DFT results

At the r2SCAN meta-GGA level, ScCuGa5 (P4/mmm) shows an occupation n_4p per Ga atom of 2.1 and an occupied Ga 4p band center relative to the Fermi level of -4.12 eV.

At the r2SCAN meta-GGA level, orthorhombic Ba4 Cu2 O9 Sc2 (Fmmm) shows a Pugh's ratio B/G of 2.16, a longitudinal acoustic velocity of 5.49 km s⁻¹, a transverse sound velocity of 2.94 km s⁻¹, an average acoustic velocity of 3.28 km s⁻¹, a Debye temperature of 387 K and a minimum lattice thermal conductivity κ_min of 0.99 W/mK.

At the r2SCAN meta-GGA level, orthorhombic In4 Sr1 Zn1 (Cmcm) shows a width of the photon-energy range with hyperbolic dispersion of 0.00 eV and an absorptive part ε_2 of the interband dielectric function averaged from 800 to 2500 nm of 63.

At the r2SCAN meta-GGA level, cubic Ga1 Ir1 Ni1 Ti1 (F-43m) shows an average Bader charge of Ti of 1.50 e, an average Bader charge of Ni of -0.25 e, an average Bader charge of Ir of -1.67 e and an average Bader charge of Ga of 0.42 e.

At the r2SCAN meta-GGA level, orthorhombic Au2 In5 Sr1 (Immm) shows an ε_1 at 633 nm of -18 and an Im(ε) at 633 nm of 29.

According to r2SCAN meta-GGA, Ti2Pd3Cu3 (R32) has an elastic tensor component C11 of 230 GPa, an elastic tensor component C12 of 122 GPa, an elastic tensor component C13 of 166 GPa, an elastic tensor component C33 of 188 GPa, an elastic tensor component C44 of 73.9 GPa and an elastic tensor component C14 of 38.6 GPa.

According to r2SCAN+rVV10, monoclinic potassium hexaiodotechnetate(IV) (P2_1/c) has an occupation n_3p per K atom of 6.0, an occupied K 3p band center relative to the valence band maximum of -12.85 eV, an occupation n_4d per Tc atom of 5.7, an occupied Tc 4d band center relative to the valence band maximum of -2.65 eV, an occupation n_5p per I atom of 5.4 and an occupied I 5p band center relative to the valence band maximum of -1.45 eV.

According to r2SCAN+rVV10, monoclinic Pd1 S4 Se2 V2 (C2/m) has an elastic tensor component C46 of -2.1 GPa.

At the r2SCAN+rVV10 level, orthorhombic chromium antimony trisulfide (Pnma) shows an electron effective mass m_e* along the a direction of 0.65 m_0, an electron effective mass m_e* along the b direction of 1.1 m_0 and an electron effective mass along c of 4.2 m_0.

At the r2SCAN meta-GGA level, orthorhombic Hf2 In3 Ti1 (Cmmm) shows an average Bader charge of Hf of 0.79 e, an average Bader charge of Ti of 0.85 e and an average Bader charge of In of -0.81 e.

According to r2SCAN meta-GGA, ScTi2Pd3 (Cmmm) has a mean Sc Bader volume of 11.0 Å^3, a mean Ti Bader volume of 10.8 Å^3 and a mean Pd Bader volume of 22.2 Å^3.

At the r2SCAN meta-GGA level, tetragonal Ga2 In2 Sr1 (I4/mmm) shows a g(E_F) of 0.27 per eV per atom.

According to r2SCAN meta-GGA, tetragonal Ir3 Mg2 Ni1 Si4 (P-4m2) has a bulk resistivity times mean free path along the axis where the product is largest of 32.9 ×10⁻¹⁶ Ω m².

According to r2SCAN shifted to the HSE06 gap, pyrite-type platinum dioxide has a static index of refraction (electronic only) of 3.26, a high-frequency dielectric constant of 10.6, a 589 nm refractive index of 3.19, a direct absorption edge (α = 1 μm⁻¹) of 1.59 eV, a theoretical absorption threshold measured from the band-gap energy of 0.35 eV and a direct absorption edge (α = 10 μm⁻¹) of 1.61 eV.

At the r2SCAN meta-GGA level, Sc4Co7Ge6 (Im-3m) shows a modulus of elasticity in shear of 102 GPa, a modulus of elasticity in tension of 246 GPa, a Poisson ratio of 0.21, a crystal density of 7.18 g/cm^3, a bulk modulus −V(∂P/∂V) of 143 GPa and a universal elastic anisotropy (A_U) of 0.01.

At the r2SCAN meta-GGA level, monoclinic Ga6 Pt3 Y1 (P2_1/m) shows a partial DOS of Y 4d states at E_F per eV and Y atom of 0.53, a partial DOS of Pt 5d states at E_F per eV and Pt atom of 0.21, a partial DOS of Ga 4s states at E_F per eV and Ga atom of 0.036 and a partial DOS of Ga 4p states at E_F per eV and Ga atom of 0.26.